{"formula": "amorphous multicomponent oxide with In, Ga and Zn cations in a mole ratio of 2:3:1", "case": "Zn atom (bonded to 4 O; 3.91 Å from the defect) at an O vacancy (charge 0; the missing O was bonded to 1 In and 2 Ga; nearest metals Ga at 1.7 Å, Ga at 1.8 Å, In at 2.6 Å, In at 3.2 Å and Zn at 3.5 Å)", "xc": "HSE06 on r2SCAN geometries", "remark": "such values missed their lab check; a learned potential made the glass", "C_Q (e²qQ/h) of ⁶⁷Zn [MHz]": 38.6}
{"formula": "polar orthorhombic hafnium(IV) oxide", "sg": "Pca21", "case": "H_i-Ti_Hf associate, charge 0, spin 1/2, about C1 symmetry, nucleus: Hf with 7 O at 2.03 to 2.23 Å, 3.89 Å from the atom with the most spin", "xc": "DD-PBE0 on HSE06 geometries", "remark": "the electron may be partly the host's own", "spin density integrated over the atom's Voronoi cell [electrons]": 0.003}